{"compound": "InAuAg4", "space_group": "C2/m", "method": "r²SCAN", "unscreened plasma energy of free electrons [eV]": 8.16, "least unscreened plasma energy over polarisations [eV]": 7.83, "plasmonic quality −ε1/ε2 at 633 nm": 2.7, "sunlight absorbed by an opaque piece [%]": 17, "daylight through a 10 nm film [%]": 40, "width of hyperbolic range [eV]": 0.00}
{"compound": "WMoCr", "space_group": "P3m1", "method": "r²SCAN", "mean interband ε2 from 800 to 2500 nm": 43}